Simulation summary

(001) PtGa4 surface (space group P4/mmm)
functional: DFT-r2SCAN
work function φ: 4.06 eV

(111) BaLaRh4 surface (space group F-43m)
functional: DFT-PBE
surface energy σ: 1.07 J/m2

GaAs doped with germanium to a concentration of 1.5×10¹⁴ cm⁻³ at a strain of +0.4%
functional: effective-mass theory with HSE06 parameters and dopant level, in ionisation statistics
freeze-out temp.: 47.4 K

Ba2BiInO6 (space group R-3)
functional: the Wannier-Mott model (on r²SCAN's masses and permittivity)
theoretical exciton binding energy E_b accounted for in the optical band gap: 0.13 eV

BaIr2GeSi (space group I4mm)
functional: DFT-r2SCAN
enthalpy of formation: -0.81 eV atom⁻¹

Th3WN6 (space group P1)
functional: DFT-HSE06
theoretical energy band gap: 2.21 eV

MgRh3Te6 (space group P-31m)
functional: DFT-r2SCAN
mean atomic volume: 24.7 A^3/atom

(001) scheelite-type yttrium orthovanadate surface
functional: band alignment in G0W0 (on r²SCAN's bands)
ionization energy (G0W0): 8.37 eV
electron affinity χ of the lowest-energy surface from G_0W_0: 3.60 eV

Ca3AlP3 (space group Pnma)
functional: r²SCAN+rVV10
ρ: 2.53 g/cm^3
decomposition energy (negative if stable): -30 meV per atom
atomisation energy per atom: 4.29 eV atom⁻¹

RbCu4S4 (space group P-3m1)
functional: DFT-PBE
ρ: 4.54 g/cm^3
decomposition energy (negative if stable): 35 meV per atom
atomisation energy per atom: 3.38 eV atom⁻¹
D(E_F): 0.27 per eV per atom

B-type CoSi2/Si (doping 1.9 × 10²⁰ cm⁻³)
functional: our DFT code (LDA)
interface separation work (W_sep): 3.24 J/m2
Fermi level depth in the slab's bands: 0.00 eV
base-10 logarithm of the contact resistivity to n-type material: -8.72 Ω cm²
log₁₀(p-type contact resistivity ρ_c): -8.90 Ω cm²

Gd2SnI2 (space group P-3m1)
functional: r²SCAN+rVV10
ρ: 6.34 g/cm^3
decomposition energy (negative if stable): -18 meV per atom
atomisation energy per atom: 4.27 eV atom⁻¹

Rb4ThO4 (space group P-421c)
functional: DFT-r2SCAN
magnetic moment per atom: 0.00 μB per atom

(0001) Hf4Ga2C3 surface (space group R-3m)
functional: RPBE
H adsorption energy (RPBE): -0.09 eV
N adsorption energy (RPBE): -0.25 eV
ΔE_H* − ΔE_N* (RPBE): 0.16 eV

Y2Co (space group I4/mcm)
functional: DFT-r2SCAN
magnetic moment per atom: 0.00 μB per atom

Ba–As in 30 nm of Ga24In12N36
functional: VASP (PBE+U)
trap level above the valence band edge: 1.467 eV
electron capture barrier ΔE_b: 0.0149 eV

MgRhF6 (space group R-3)
functional: DFT-r2SCAN
ρ: 4.10 g/cm^3
decomposition energy (negative if stable): -45 meV per atom
atomisation energy per atom: 4.06 eV atom⁻¹

NaPaIr2 (space group Fm-3m)
functional: DFT-r2SCAN
enthalpy of formation: -0.32 eV atom⁻¹

PdPtGe (space group Pnma), (001) surface
functional: DFT-r2SCAN
surface energy σ: 1.25 J/m2

Lu2BeO4 (space group Pnma)
functional: DFT-r2SCAN
ρ: 8.14 g/cm^3
decomposition energy (negative if stable): 42 meV per atom
atomisation energy per atom: 6.97 eV atom⁻¹

CsScTe2 (space group P6_3/mmc)
functional: DFT-HSE06
theoretical energy band gap: 1.57 eV

ScZrOs2 (space group Fm-3m)
functional: DFT-r2SCAN
ρ: 12.67 g/cm^3
decomposition energy (negative if stable): -33 meV per atom
atomisation energy per atom: 7.04 eV atom⁻¹
D(E_F): 0.49 per eV per atom

C-related defect in silicon (1 C plus 2 Si added, geometry 563011)
functional: our DFT code (PBEsol)
relative energy (starting structure = 0): -2.46 eV

wolframite InTaO4 (space group P2/c)
functional: r²SCAN+U, scaled to measurement
r2SCAN+U ²E → ⁴A₂ transition energy of Mn⁴⁺: 1.77 eV